compound, symmetry, case, theory, remark, E_form [eV atom⁻¹]
BaPbAs, P21/m, -, DFT-PBEsol, doubtful: it relaxed to a cell whose proportions differ from the given one's by over 8%, -0.60
ordered CdS₀.₂Se₀.₂Te₀.₆, "R3m, no. 160", R3m order with 7% unlike pairs, vdW-DF, doubtful: it includes the strain energy of another functional's geometry, -0.50
Pt4 Sc5 Si1, "P4/mmm, no. 123", -, DFT-PBEsol, -, -1.07
Ga7 Ni2 Sc1, "I4/mmm, no. 139", -, SevenNet-0 (machine-learned potential), -, -0.42
ordered In₀.₅Al₀.₅P₀.₂₅Sb₀.₇₅, "R3m, no. 160", -, mBEEF, doubtful: it includes the strain energy of another functional's geometry, -0.24
F6 Pb1 Pd1, "R3̄m, no. 166", -, vdW-DF-C09, -, -1.89
Ni1 Pt12 Re3, "P4/mmm, no. 123", -, DFT-r2SCAN, -, 0.03
N2 S1 Sr2, "C2/c, no. 15", -, DFT-PBEsol, -, -1.20
ordered Ir₂Mg₀.₅Zn₀.₅Ti, "I4/mmm, no. 139", -, SCAN, doubtful: it includes the strain energy of another functional's geometry, -0.83
Co1 Ni2 Pd2, "I4mm, no. 107", -, DFT-HSE06, doubtful: it includes the strain energy of another functional's geometry, -0.14
Ag1 Cu1 O4 Se1, "I4̄, no. 82", -, MACE-MPA-0 (machine-learned potential), doubtful: it relaxed to a cell whose proportions differ from the given one's by over 8%, -0.61
Cu4 Ge1 Sb3, "Pm3̄m, no. 221", -, DFT (LDA), doubtful: it includes the strain energy of another functional's geometry, 0.22
Cr5 V3, "P4/mmm, no. 123", -, LAK, doubtful: it includes the strain energy of another functional's geometry, 0.29
Mg1 Pb4 Se2 Te3, "I4mm, no. 107", -, DFT-r2SCAN, -, -0.64
Nb1 Se8 Ti3, "P3̄m1, no. 164", -, rev-vdW-DF2, -, -1.08
Li2SnSTe2, P3m1, -, MACE-MPA-0 (machine-learned potential), -, -0.60